At the PBE level, indium at the palladium position in cubic CuPd2Li (space group Fm-3m, No. 225) (1/16 substitution) shows a substitution energy of -0.65 eV.

According to r2SCAN+rVV10, indium at the germanium position in rhombohedral ordered Sn0.5Ge0.5S0.5Te0.5 (space group R3m, No. 160) (1/7 substitution) (remark: doubtful) has a substitution energy of -0.31 eV.

At the PBE level, scandium at the niobium position in rhombohedral ordered Ta0.5Nb0.5C (space group R-3m, No. 166) (1/7 substitution) shows a substitution energy of -0.83 eV.

According to PBE+D3, arsenic at the bismuth position (site 6 of 6) in triclinic ordered Ga0.5Al0.5Bi (space group P1, No. 1) (1/12 substitution) (remark: doubtful: it includes the strain energy of another functional's geometry) has a substitution energy of -0.71 eV.

According to PET-OMat-S (machine-learned potential), Li substituting for Cu in MgCu2 (space group Fd-3m) (1 in 16) has a substitution energy of 0.11 eV.

At the MACE-MPA-0 (machine-learned potential) level, Ti substituting for Nb in ZrNbC2 (space group R-3m) (1 in 7) shows a substitution energy of -0.45 eV.

According to PET-OMat-S (machine-learned potential), zinc at the aluminum position in rhombohedral ordered InGa0.5Al0.5O3 (space group R3, No. 146) (1/4 substitution) has a substitution energy of 4.67 eV.

According to r2SCAN, zinc at the indium position (site 3 of 3) in triclinic ordered In0.75Ga0.25P (space group P1, No. 1) (1/12 substitution) (remark: doubtful) has a substitution energy of 0.70 eV.

According to PBE, Cd substituting for In (next to 12 In) in AuAg4In3 (space group P-6m2) (1 in 12) (remark: doubtful: it includes the strain energy of another functional's geometry) has a substitution energy of -0.08 eV.

According to PBE, indium at the germanium position (site 2 of 2) in monoclinic ordered Ge0.125Si0.875 (space group Pm, No. 6) (1/4 substitution) (remark: doubtful: it includes the strain energy of another functional's geometry) has a substitution energy of 1.20 eV.

At the PET-OMat-S (machine-learned potential) level, carbon at the nitrogen position (6-fold site) in orthorhombic TaLaN2O (space group Fmmm, No. 69) (1/12 substitution) shows a substitution energy of 3.35 eV.

According to MACE-MPA-0+D3(BJ) (machine-learned potential), Bi substituting for W in 2H-WSe2 (space group P63/mmc) (1 in 8) has a substitution energy of 3.78 eV.

At the PBE+D3 level, In substituting for Sn (site 1 of 3) in Sn3GeO8 (space group P2) (1 in 6) (remark: doubtful: it includes the strain energy of another functional's geometry) shows a substitution energy of 1.57 eV.

According to PBE+D3(BJ), tantalum at the molybdenum position in hexagonal ordered W0.5Mo0.5STe (space group P-6m2, No. 187) (1/4 substitution) has a substitution energy of -1.34 eV.

According to AM05, zirconium at the titanium position (6-fold site) in tetragonal ordered Ba0.5Sr0.5TiO3 (space group P4mm, No. 99) (1/6 substitution) (remark: doubtful: it includes the strain energy of another functional's geometry) has a substitution energy of -0.47 eV.

According to r2SCAN, zirconium at the indium position in tetragonal ordered In0.5Al0.5N (space group I-42d, No. 122) (1/8 substitution) has a substitution energy of -1.94 eV.

At the PBEsol level, lead at the aluminum position (site 3 of 3) in monoclinic ordered Ga0.5Al1.5BN3 (space group Cm, No. 8) (1/9 substitution) shows a substitution energy of 7.46 eV.

According to PET-OMat-S (machine-learned potential), gallium at the germanium position in tetragonal TaScGe2Te2 (space group P4mm, No. 99) (1/8 substitution) has a substitution energy of 0.15 eV.

At the PBEsol level, selenium at the antimony position in rhombohedral ordered In0.5Al0.5P0.5Sb0.5 (space group R3m, No. 160) (1/7 substitution) (remark: doubtful: it includes the strain energy of another functional's geometry) shows a substitution energy of -0.88 eV.

At the PET-OMAD-S (machine-learned potential) level, phosphorus at the arsenic position in trigonal In3AsSb2 (space group P-3m1, No. 164) (1/4 substitution) shows a substitution energy of 0.11 eV.

At the LDA level, silicon at the arsenic position in thortveitite-type magnesium pyroarsenate (space group C2/m, No. 12) (1/6 substitution) (remark: doubtful: it includes the strain energy of another functional's geometry) shows a substitution energy of -2.71 eV.

According to PBEsol, tin at the indium position (next to 4 As) in orthorhombic AlIn2As2Sb (space group Imm2, No. 44) (1/10 substitution) (remark: doubtful) has a substitution energy of 0.57 eV.

According to PET-OMat-S (machine-learned potential), manganese at the copper position in zinc-blende cuprous bromide (1/16 substitution) has a substitution energy of 0.52 eV.

At the MACE-MPA-0 (machine-learned potential) level, zinc at the aluminum position (next to 8 Al, 1 Nb and 3 Ta) in monoclinic ordered Ta0.5Nb0.5Al3 (space group C2/m, No. 12) (1/18 substitution) shows a substitution energy of 0.40 eV.

At the PBEsol level, boron at the silicon position (site 3 of 4) in trigonal ordered Sn0.2Si0.8C (space group P3m1, No. 156) (1/12 substitution) shows a substitution energy of 2.50 eV.

According to PBE, antimony at the sulfur position in rock-salt cadmium(II) sulfide (space group Fm-3m, No. 225) (1/16 substitution) (remark: doubtful: it includes the strain energy of another functional's geometry) has a substitution energy of 2.35 eV.

At the r2SCAN level, aluminum at the germanium position (site 2 of 2) in monoclinic ordered Ge0.75Si0.25O2 (space group C2, No. 5) (1/6 substitution) (remark: doubtful) shows a substitution energy of -1.14 eV.

According to SCAN, As substituting for S (site 3 of 4) in NbW3S8 (space group Pmm2) (1 in 16) (remark: doubtful: it includes the strain energy of another functional's geometry) has a substitution energy of 2.16 eV.

At the PBEsol level, aluminum at the silicon position in hexagonal ordered Ge1.5Si1.5N4 (space group P-6, No. 174) (1/6 substitution) shows a substitution energy of 1.47 eV.

At the MACE-MPA-0 (machine-learned potential) level, Ta substituting for Pa in Pa (space group Fm-3m) (1 in 27) shows a substitution energy of 0.71 eV.

According to PBE, magnesium at the aluminum position (site 2 of 2) in triclinic Al2Ga4InSb7 (space group P1, No. 1) (1/4 substitution) has a substitution energy of 0.20 eV.

According to PBEsol, boron at the carbon position (site 4 of 4) in trigonal ordered Ge0.25Si0.75C (space group P3m1, No. 156) (1/16 substitution) has a substitution energy of 1.96 eV.